{"compound": "silanol-terminated SiO2 (α-cristobalite, (101) face) with 4.9 single ≡Si–OH sites per nm²", "system": "N atom (in C10H24N3W; bonded to 2 C and W) of the adsorbed product of the step O-H* + W(NtBu)2(NMe2)2 → O-W(NtBu)2(NMe2)* + HNMe2, θ = 0.61 nm⁻²", "method": "HSE06 ΔSCF on r²SCAN+rVV10 geometries", "remark": "not checked against measurements; the product may have lower forms", "core-level N 1s binding-energy shift (relative to N bonded to 2 C and W in gaseous W(NtBu)2(NMe2)2) [eV]": 0.77}
{"compound": "(0001) surface of β-Si3N4 with NH2 and NH coverages of 6.0 and 6.0 nm⁻²", "system": "N atom (in F5H5HfN3W; bonded to 3 H and Hf; donating an H bond to F, donating an H bond to N) of the adsorbed product of the step Hf-N-H* + WF6 → Hf-N-WF5* + HF (earlier: HfCl4 binds at N-H and loses Cl as HCl, then NH3 replaces the grafted group's Cl with NH2, releasing HCl (three times)), θ = 0.67 nm⁻²", "method": "r²SCAN ΔSCF on r²SCAN+rVV10 geometries", "remark": "not checked against measurements; the product may have lower forms", "EB(N 1s) − EB(N 1s of N bonded to 3 H in gas-phase NH3) [eV]": -1.57, "N 1s CLS in the initial-state approximation, relative to N bonded to 3 H in an isolated NH3 molecule [eV]": 0.41, "final-state contribution to the N 1s core-level shift relative to N bonded to 3 H in gas-phase NH3 [eV]": -1.98}
{"compound": "monoclinic HfO2", "space_group": "P21/c", "system": "Sn on Hf's site next to interstitial N, charge -3, on the O site with 3 Hf at 2.04 to 2.14 Å, atom: N with 3 Hf at 2.12 to 2.24 Å, 1 Sn at 2.14 Å and 5 O at 2.45 to 2.74 Å, part of the defect", "method": "HSE06 ΔSCF on r²SCAN geometries", "remark": "such values missed their lab check", "N 1s BE shift referenced to the nitrogen-on-oxygen defect with charge -1 [eV]": -0.63}
{"compound": "bare Mo(110)", "system": "N atom (in C6H18N3Ti; bonded to 2 C and Ti, and to Mo of the surface; one of 2 alike) of the adsorbed product of the step Ti(NMe2)4 → Ti(NMe2)3* + NMe2*, coverage 0.89 per nm²", "method": "PBEsol ΔSCF on r²SCAN+rVV10 geometries", "remark": "not checked against measurements; the product may have lower forms", "N 1s core-electron binding energy shift (ΔCEBE) referenced to N attached to 2 C and one Ti in gaseous Ti(N(CH3)2)4 after addition of the work function of the surface without adsorbates [eV]": 0.44}
{"compound": "O-terminated TiN(111) (1 ML of O on the sites of the next N layer, with H on one third of the O atoms)", "system": "N atom (in C8H27MoN4; bonded to H, 2 C and Mo; donating 2 H bonds to O; one of 3 alike) of reacted Mo(NMe2)4 (turned into C8H27MoN4 (with H3 from the slab, on O)), θ = 1.08 nm⁻²", "method": "r²SCAN ΔSCF on r²SCAN+rVV10 geometries", "remark": "not checked against measurements; an idealized termination; other products may be lower; the hole is probably overscreened in this small cell", "core-level N 1s binding-energy shift (relative to N bonded to 2 C and Mo in gaseous Mo(NMe2)4, after adding the adsorbate-free surface's work function) [eV]": 0.76, "final-state (screening) part of the N 1s shift (relative to N bonded to 2 C and Mo in gaseous Mo(NMe2)4, after adding the adsorbate-free surface's work function) [eV]": -0.94}
{"compound": "wurtzite AlN", "space_group": "P63mc", "system": "C on N's site next to a vacancy of Al, charge -2, atom: N with 3 Al at 1.80 to 1.82 Å, 2.1 Å from the defect", "method": "PBEsol ΔSCF on r²SCAN geometries", "remark": "such values missed their lab check", "EB(N 1s) − EB(N 1s, perfect crystal) [eV]": -2.48}
{"compound": "GaN(0001), with OH on three in four of the top Ga atoms and H2O on the rest", "system": "surface N atom (bonded to 4 Ga; 2.5 Å below the surface's top heavy atom; one of 12 alike)", "method": "PBEsol ΔSCF on r²SCAN+rVV10 geometries", "remark": "its lab check passed, but had no case like this; the slab has an unscreened polarization field; the surface is metastable, as it has a lower form; the slab's own field lowers the top's lines by roughly 0.2 eV against the substrate's", "N 1s core-level shift with respect to the substrate line [eV]": 0.02}
{"compound": "Si(100)-(2×1) with two Cl atoms per dimer, one at each end", "system": "N atom (in C4H12N2Sn; bonded to 2 C and Sn; N-C 1.44 to 1.45 Å, N-Sn 2.02 Å) of reacted Sn(NMe2)4 (split into C4H12Cl2N2Sn (with Cl2 from the slab, with no bond to the surface) and 2 × C2H6N (on Si)), θ = 0.85 nm⁻²", "method": "r²SCAN ΔSCF on r²SCAN+rVV10 geometries", "remark": "not checked against measurements; other products may be lower", "ΔBE(N 1s) relative to N bound to 2 C and Sn in TDMASn vapor [eV]": 0.13, "initial-state N 1s binding-energy shift vs. N bound to 2 C and Sn in gas-phase TDMASn [eV]": 1.48, "final-state (screening) part of the N 1s shift (relative to N bonded to 2 C and Sn in gaseous Sn(NMe2)4) [eV]": -1.35}